At the HISS level, CaIrPd (space group Imma, No. 74) (remark: doubtful: the k-mesh, or the interpolation on it, may be too coarse) shows a density of states within about 0.2 eV of the Fermi energy of 0.326 states/eV per atom.
According to PET-OMat-S (machine-learned potential), Ca2Fe2Sn2C (space group C2/m, No. 12) has a formation energy of -0.23 eV per atom.
According to MACE-MPA-0 (machine-learned potential), Sc6RuS2 (space group P-62m) has a bulk modulus K of 81 GPa.
According to r²SCAN, MgAgAlSe3 (space group Cm) (-2% uniaxial strain along [010]) has an electron effective mass of 0.18 m_0.
According to PBEsol, Ni7Ge2Si2 (space group P3m1) has a formation energy of -0.41 eV per atom.
At the PBEsol level, BePbN2 (space group I-42d, No. 122) (with the lattice vectors of BeGeN2) shows a calculated minimum direct band gap of 0.450 eV.
At the HSE06 level, Cd2Be3Te5 (space group I-4m2, No. 119) shows an electron effective mass of 0.24 m_0.
At the PBEsol level, Au2InBi2 (space group P21/m, No. 11) ((100) biaxial strain, ε = -0.8%) (remark: doubtful) shows a density of states within about 0.2 eV of the Fermi energy of 0.358 states/eV per atom.
According to vdW-DF-C09, Ni2In-type Mn2Sn (space group P63/mmc, No. 194) (without spin polarization) (remark: doubtful: it includes the strain energy of another functional's geometry) has an energy relative to the FM-initialized state of 444.5 meV per Mn atom.
According to BLYP, Bi2GaS4I (space group C2/m, No. 12) (with the lattice vectors of Bi2InS4I) has a reciprocal of the direction-averaged inverse hole effective mass of 0.821 m_0.
According to PBE0, Al4GaAs5 (space group I-4, No. 82) has a calculated E_gap of 2.76 eV.
According to r²SCAN, Be2Mg3Se2Te3 (space group R3m, No. 160) ((0001) biaxial strain, ε = -1%) has a reciprocal of the direction-averaged inverse hole effective mass of 0.488 m_0, a strain energy per atom of 1.529 meV per atom and a mean in-plane normal stress in the tension-positive convention of -0.925 GPa.